cubic MnCoRuGa (space group F4̄3m); r²SCAN; position of the reflectivity dip 720 nm; dip reflectivity R_dip 51 %
cubic ScCuAuIn (space group F4̄3m); r²SCAN; position of the reflectivity dip 390 nm; dip reflectivity R_dip 41 %
cubic Co₂ZrGe (space group Fm3̄m); r²SCAN; position of the reflectivity dip 460 nm; dip reflectivity R_dip 47 %
MoNiRu2 (space group P4/mmm); r²SCAN; position of the reflectivity dip 510 nm; dip reflectivity R_dip 69 %
Y3InB (space group Pm-3m); r²SCAN; position of the reflectivity dip 560 nm; dip reflectivity R_dip 34 %
orthorhombic Sc₆Ni₅Cu (space group Cmmm); r²SCAN; position of the reflectivity dip 540 nm; dip reflectivity R_dip 33 %
Sc3C2Sb (space group P63/mmc); r²SCAN; position of the reflectivity dip 690 nm; dip reflectivity R_dip 41 %
TlCrBrCl2 (space group P4/mmm); r2SCAN+U+rVV10; position of the reflectivity dip 700 nm; dip reflectivity R_dip 2 %
tetragonal HfAgIn₂ (space group P4/mmm); r²SCAN; position of the reflectivity dip 500 nm; dip reflectivity R_dip 54 %
cubic MgAl₃ (space group Pm3̄m); r²SCAN; position of the reflectivity dip 740 nm; dip reflectivity R_dip 69 %
orthorhombic YbNiIn₂ (space group Cmcm); r²SCAN; position of the reflectivity dip 650 nm; dip reflectivity R_dip 49 %
cubic RhPtZnIn (space group F4̄3m); r²SCAN; position of the reflectivity dip 480 nm; dip reflectivity R_dip 36 %